Calculated properties

When La₂GeO₇C (P1̄, no. 2) is calculated with r2SCAN, the bulk modulus K is 98 GPa.
When InAuAg₂ (I4/mmm, no. 139) is calculated with r2SCAN, the bulk modulus K is 102 GPa.